Compound  Space group  System  Theory  Result
Al5P2As2Sb  R3m  -  DFT-PBEsol  bulk modulus B0 72 GPa
ZrTi2Pt3GeSi2  Cm  -  DFT-r2SCAN  maximum phonon frequency at Γ (simulation cell) 352.7 cm^-1; enthalpy of mixing ΔH_mix from the Imm2 end members Ti3Pt3GeSi2 and Zr3Pt3GeSi2 11.81 meV/atom
SnPtS2Te2  P2/m  uniaxial strain ∥ [100]: -1.2%  r²SCAN+rVV10+SOC  total energy per atom referenced to zero strain 0.272 meV/atom; uniaxial stress (+ tensile, − compressive) -0.231 GPa
tantalum heminitride (Ta2N)  P63/mmc  -  PET-MAD-S 1.6 (machine-learned potential)  volume per atom 13.4 Å³/atom
InAsO3  R3m  -  PET-MAD-S 1.6 (machine-learned potential)  bulk modulus B0 90 GPa
SrNiTeO6  P312  ε_biax = +1.2% in the (0001) plane  PBEsol+DMFT  maximum PM-phase persistent d-shell moment 0.010 μ_B; maximum instantaneous local moment of a d shell 1.179 μ_B
Mn3Co4Sn intermetallic  I4/mmm  -  DFT-HSE06  DOS within ~0.2 eV of EF 0.453 states/eV per atom; spin polarization ratio near the Fermi energy -40.69 %; maximum local spin moment 4.044 μ_B
magnesium vanadium telluride MgV2Te4  C2/m  -  DFT-PBEsol  lowest optical phonon frequency at Γ (imaginary shown as negative) 79.00 cm^-1
Mg3Au2Ag  P4/mmm  -  SevenNet-l3i5 (machine-learned potential)  volume per atom 18.2 Å³/atom
rubidium scandium chloride RbSc2Cl7  Cmmm  -  PET-OMat-S (machine-learned potential)  volume per atom 27.0 Å³/atom
ScCuSi  P63/mmc  -  DFT-r2SCAN  volume per atom 15.9 Å³/atom
Cu2CdCl4  P-42m  -  GFN1-xTB (tight binding)  volume per atom 23.9 Å³/atom
CdMg7S5Se3  P3m1  -  DFT-HSE06  computed smallest direct gap 3.335 eV
CuNiSn  P4/nmm  -  DFT-r2SCAN  bulk resistivity at room temperature 8.9 micro-ohm cm
strontium iridium silver carbide Sr2IrAgC  P4/mmm  -  DFT-PBEsol  volume per atom 22.7 Å³/atom
ZrTi7C2N2  Imm2  -  DFT-r2SCAN  volume per atom 13.2 Å³/atom